First-principles data

When the (001) surface plane of Pt2CaGe2 (P4/nmm, #129) (terminated by Ge over 2 Pt) is calculated with r2SCAN, the work function is 4.53 eV.
We ran r2SCAN on the (100) surface of ThPt2Ge2 (P4/nmm) (ending in ThPt2Ge2 over ThPt2Ge2) and found that its work function is 4.21 eV.